Simulation summary

Within r²SCAN, neutral V_Ca (site 3 of 3) in Ca₅Mg [P4/mmm, #123] (24 atoms/cell) is found to have a density of states within about 0.4 eV of the Fermi level of 1.037 states/eV per atom.
Within r²SCAN, La substituting for Ta in TaCo2Al [Fm-3m] (1 in 8) is found to have a density of states within about 0.4 eV of the Fermi level of 0.313 states/eV per atom, a spin polarisation near the Fermi level of 75.47 %, a net spin moment of the cell of 14.02 μB and a largest spin moment on one atom of 1.158 μB.
Within r²SCAN, ZrPdPtSi₂ [I4̄m2, #119] is found to have a density of states within about 0.4 eV of the Fermi level of 0.506 states/eV per atom and an energy of mixing from ZrPt2Si2 and ZrPd2Si2 in the I4/mmm structure of -15.72 meV/atom.
Neutral Sc_Zr in Sc₃Zr₃FeBi₂ [P6̄2m, #189] (27 atoms/cell) was studied in r²SCAN (remark: doubtful: the cells may differ in a second way, such as a distortion that only some of them made, so their differences needn't come from the stated change), where its density of states within about 0.4 eV of the Fermi level equals 0.913 states/eV per atom.
Within HSE, Mn2Fe4Ga2C [P4/mmm] is found to have a density of states within about 0.4 eV of the Fermi level of 0.257 states/eV per atom, a spin polarisation near the Fermi level of -30.44 %, a shear modulus (Hill average) of 58.38 GPa, a Young's modulus (Hill average) of 146.9 GPa, an elastic constant C11 of 227.9 GPa and an elastic constant C12 of 12.18 GPa.
Within r²SCAN, Au2Sb [P63/mmc] is found to have a density of states within about 0.4 eV of the Fermi level of 0.370 states/eV per atom.
Within HSE, Cu_Mg in Mg₂Rh₅CoB₂ [P4/mbm, #127] (on 1 of 8 sublattice sites) is found to have a density of states within about 0.4 eV of the Fermi level of 0.242 states/eV per atom, a spin polarisation near the Fermi level of 4.11 %, a net spin moment of the cell of 11.08 μB and a largest spin moment on one atom of 2.484 μB.
BaIrIn₂ [R3m, #160] was studied in r²SCAN+D3(BJ)-ATM, where its density of states within about 0.4 eV of the Fermi level equals 0.528 states/eV per atom.
Ti_Hf in MgHfZrPd [P4mm, #99] (on 1 of 8 sublattice sites) was studied in BEEF-vdW, where its density of states within about 0.4 eV of the Fermi level equals 0.627 states/eV per atom.
Within r²SCAN, Ni₃AgAl₄ [P4/mmm, #123] is found to have a density of states within about 0.4 eV of the Fermi level of 0.346 states/eV per atom.
Ge_Ga (site 2 of 2) in Ti₁₂ZnGa₃ [P4/mmm, #123] (on 1 of 6 sublattice sites) was studied in r²SCAN, where its density of states within about 0.4 eV of the Fermi level equals 1.074 states/eV per atom.
CsFeF3 [Pm-3m] was studied in r²SCAN (remark: doubtful: the run may have ended in a false, metastable or unconverged electronic or spin state), where its density of states within about 0.4 eV of the Fermi level equals 0.491 states/eV per atom.
Within r²SCAN+SOC, neutral V_Mg in Mg₂WPd₉ [P4/mmm, #123] (48 atoms/cell) is found to have a density of states within about 0.4 eV of the Fermi level of 0.695 states/eV per atom.
Pd₂Te₂SeS [P2₁, #4] was studied in BEEF-vdW, where its density of states within about 0.4 eV of the Fermi level equals 0.426 states/eV per atom.
Mg₂YAg [Cmcm, #63] was studied in SG4, where its density of states within about 0.4 eV of the Fermi level equals 0.633 states/eV per atom.
Within DFT-LDA, Cl substituting for O (site 1 of 2) in Cu4O3 [I41/amd] (1 in 12) is found to have a density of states within about 0.4 eV of the Fermi level of 0.534 states/eV per atom, a net spin moment of the cell of 0.000 μB and a largest spin moment on one atom of 0.000 μB.
LaCoNi [P-6m2] was studied in HSE, where its density of states within about 0.4 eV of the Fermi level equals 0.431 states/eV per atom.
Within HSE06+D3(BJ), Ta₂WMo₂S₁₀ [Cm, #8] is found to have a density of states within about 0.4 eV of the Fermi level of 0.228 states/eV per atom.
Li_Mn in CsMnAs [P4/nmm, #129] (on 1 of 8 sublattice sites) was studied in HSE (remark: doubtful: the cell's symmetry or starting geometry may have kept it from a lower structure), where its density of states within about 0.4 eV of the Fermi level equals 0.302 states/eV per atom, its spin polarisation near the Fermi level equals 41.17 % and its net spin moment of the cell equals 3.839 μB.
Within r²SCAN+rVV10, Pb_In in Mg₂RuIn [P6₃/mmc, #194] (on 1 of 8 sublattice sites) is found to have a density of states within about 0.4 eV of the Fermi level of 0.522 states/eV per atom.
Sr₂PdAg₃Ga₄ [P4̄m2, #115] was studied in optB88-vdW, where its density of states within about 0.4 eV of the Fermi level equals 0.505 states/eV per atom.
Bi substituting for Nb in NbRh [P4/mmm] (1 in 16) was studied in SG4, where its density of states within about 0.4 eV of the Fermi level equals 0.813 states/eV per atom.
N_O in La₃SnO₂ [I4/mmm, #139] (on 1 of 10 sublattice sites) was studied in SG4, where its density of states within about 0.4 eV of the Fermi level equals 0.376 states/eV per atom.
Within r²SCAN, neutral V_Zn (site 1 of 3) in ZrRh₃Zn₂ [P3̄m1, #164] (36 atoms/cell) is found to have a density of states within about 0.4 eV of the Fermi level of 0.393 states/eV per atom.